DFT results

Formula; Case; Functional; Remark; Thermodynamic transition level ε(+2/+1) relative to the Si valence band maximum [eV]; Trap depth below the Si conduction band, +2/+1 transition [eV]; (+2/+1) charge transition level above the VBM of amorphous SiO2 [eV]; Trap level (+2/+1) below EC of a-SiO2 [eV]
Si monovacancy near the interface between SiO2 and Si(110); 1.0 Å into the Si from interface 1, at a site bonded to 1 O + 3 Si; DFT-HSE06; "one site in one model; one charge is only metastable; includes a wider rearrangement of the stack; not converged with the cell's size; this method missed its lab check"; -0.11; 1.23; 3.43; 4.05